Simulation summary

HSEsol gives AgRbCsBr3 (space group Cmcm) a calculated least direct gap of 3.89 eV, a density of 4.46 g/cm³ and an energy above competing phases of 17 meV/atom.